First-principles data

- diamond-cubic Ge in Fd-3m, substitutional carbon paired with substitutional arsenic (C_Ge–As_Ge), at the measured lattice, charge -1, atom: Ge with 1 C at 1.95 Å and 3 Ge at 2.44 to 2.51 Å, 1.9 Å from the defect: r²SCAN ground-state Bader charge of Ge 0.45 e, Bader charge difference Δq of Ge (defective minus pristine crystal) 0.45 e
- Si(100)-(2×1) with F-saturated dimers (1 F on each dimer Si), one impact of a neutral 5 eV Cl atom, incident along the normal, on a line that passes 1.31 Å from Si 2.5 Å below the top and 0.63 Å from Si 3.9 Å below the top, slab at 0 K: r2SCAN molecular dynamics (remark: the total energy wasn't well conserved; one trajectory, not a mean) highest single-atom silicon recoil energy in the target 0.47 eV, highest single-atom fluorine recoil energy in the target 0.55 eV
- AlN(10-10) passivated with one NH2 group on every outermost Al and one H atom on every outermost N, band of the N-H stretch of NH bonded to Al and Hf (one mode per cell) at the reacting site after the step N-H* + Hf(NEtMe)4 → N-Hf(NEtMe)3* + HNEtMe, 0.9 nm² cell: rev-vdW-DF2 (remark: not checked against measurements; the product may have lower forms) infrared intensity I⊥ (per cell, field perpendicular to the surface plane) 0.7 km/mol
- amorphous Al2O3 with 7.2 F per nm², N atom (bonded to 2 H and N, and to Al of the surface) of intact adsorbed N2H4, coverage 0.90 per nm²: r2SCAN ΔSCF on r2SCAN+rVV10 geometries (remark: its lab check passed, but had no case like this; one small patch, and a learned potential made the glass; the surface is metastable, as it has a lower form) N 1s XPS peak position on a binding-energy scale zeroed at the adsorbate-free surface's vacuum level and calibrated with one measured line 408.32 eV
- a-Si:H with 10 at.% H (H12Si108 model), one H2O molecule: transition-state theory on rev-vdW-DF2 on r2SCAN+rVV10 geometries (remark: not checked against measurements; a learned potential made the glass; may hold only below about 10^4 Pa; for the intact gas, which may also react with the glass; uncertain by an order of magnitude or more; a real film may be far more permeable; in some cells the gas is partly an ion, which semilocal DFT favours, or a lower path may be missing, or what the saddle joins is unconfirmed, or one of the path's saddles is unconfirmed, so the barrier may be too low) dilute-gas permeability at 25 °C (log10 of the value in mol/(m s Pa), median of 5 cells) -58.3
- tetragonal (P42/nmc) Hf0.5Zr0.5O2 with Mg on 3.12% of the cation sites and compensating vacancies on 1.56% of the O sites, clamped to the polar phase's (001) plane at -3% biaxial strain, in its own lowest orientation, one quasi-random Zr16Hf15MgO63 cell: r2SCAN+rVV10 ECN(Mg) 5.1, average bond length lav of Mg 2.082 Å, ECN(Hf) 6.6, average bond length lav of Hf 2.120 Å, ECN(Zr) 6.7, average bond length lav of Zr 2.138 Å
- gaseous BF3, name: boron trifluoride: ωB97M-V//ωB97X-D3(BJ) (remark: the ion is at best metastable) weight of B-centered 2p orbitals in the relaxed anion's excess-electron orbital 30 %, weight of B-centered 2s orbitals in the relaxed anion's excess-electron orbital 29 %, weight of F-centered 2p orbitals in the relaxed anion's excess-electron orbital 15 %, fraction of the excess-electron orbital not spanned by the occupied free-atom shells at the anion equilibrium geometry 24 %, RMS radius of the excess-electron orbital in the relaxed anion 2.1 Å
- intermediate of the gas-phase ligand exchange Ru(EtCp)2 + AlH3 → RuH(EtCp) + AlH2(EtCp), singlet, with both the old and the new bonds: PW6B95-D3(BJ)//ωB97X-D3(BJ) (remark: not checked against measurements) enthalpy minus the summed enthalpies of the isolated reactants, all at 298 K -18.7 kJ mol⁻¹
- Cl interstitial in an amorphous Ga-Zn mixed oxide (Ga:Zn = 1:5 by moles of metal), charge -1, as a chloride ion, with Cl bonded to Zn at 2.29 Å, Zn at 2.41 Å: r²SCAN (remark: a learned potential made the glass) ω_max of the defect (harmonic, host fixed) 299 cm^-1, net Bader charge of that chlorine atom -0.69 e
- a-HfO2 with a surface OH coverage of 6.7 per nm², HCOOH adsorbed, 1.19 nm² cell, gas at 10 Pa: transition-state theory on optB88-vdW//r2SCAN+rVV10 (remark: not checked against measurements; one patch of a glass that a learned potential made) log10 of the equilibrium fractional coverage of the molecular (non-dissociated) precursor state at 250 °C, ignoring its reactions -2.0
- interstitial O in amorphous In-Ga-Zn oxide (In:Ga:Zn = 3:1:2), mean over sites, Fermi level at the conduction band minimum, against ½O2: DD-PBE0 (remark: a learned potential made the glass; not checked against measurements, and a related check on crystals missed) defect formation energy E^f[X^q] for q = 0 0.90 eV, defect formation energy E^f[X^q] for q = -2 -1.20 eV
- orthorhombic Ni4Sc3Si4 in Immm, r2SCAN structure, axes a < b < c: HSE06 + Boltzmann transport with a constant mean free path (remark: the same calculation in r2SCAN missed its lab check) apparent carrier concentration from the magnitude of the mean Hall coefficient at 295 K 2.13 ×10²² cm⁻³, 295 K Hall mobility per nm of MFP 1.08 cm² V⁻¹ s⁻¹
- otherwise clean Si(001)-2×1, with one P atom just under the site, reaction H* + H* → H2(g) (recombinative desorption) at neighbouring atoms of two dimers in one row (Si-H and Si-H), 2.36 nm² cell: RPBE//r2SCAN+rVV10 (remark: not checked against measurements; a bare dimer is flat rather than buckled in some state; includes a rearrangement after desorption) desorption energy of the volatile product -0.60 eV
- RuCp(CO) adsorbed on Ru(10-11): rev-vdW-DF2 net adsorbate charge (Bader partitioning of the electron density) -0.40 e, change in work function due to adsorption of one adsorbate per 0.93 nm² -0.90 eV, wavenumber of the stiffest harmonic adsorbate mode 3160 cm^-1
- clean (110) surface of tungsten, tetrakis(dimethylamido)hafnium adsorbed on a full inhibitor layer of p-toluidine (bound by toluidine → C7H8N* + ½ H2; 2.0 per nm²), 1.48 nm² cell: transition-state theory on r2SCAN+rVV10 (remark: not checked against measurements; with estimated vibrations) molecular desorption activation energy from the local Arrhenius slope at 250 °C 0.87 eV, log₁₀ of the Arrhenius prefactor for desorption of the intact molecule, in s⁻¹, at 250 °C 19.1, 150 °C rate constant for desorption as the intact molecule, as log10(k/s⁻¹) 8.7, 250 °C rate constant for desorption as the intact molecule, as log10(k/s⁻¹) 10.7, 350 °C rate constant for desorption as the intact molecule, as log10(k/s⁻¹) 12.1
- c-BP, fluorine interstitial (F_i), charge +1, no free-carrier scattering, 1e20 defects/cm³: r2SCAN + T-matrix and Boltzmann transport (remark: this method missed its lab check on dopants that give free carriers; rough, as an atom is too loosely held to be harmonic; its structure depends on the supercell's size) lattice contribution to thermal conductivity at 300 K including boundary scattering with Lb = 20 nm 28.9 W/(m K), lattice contribution to thermal conductivity at 300 K including boundary scattering with Lb = 100 nm 70.4 W/(m K), lattice contribution to thermal conductivity at 300 K including boundary scattering with Lb = 1000 nm 138 W/(m K)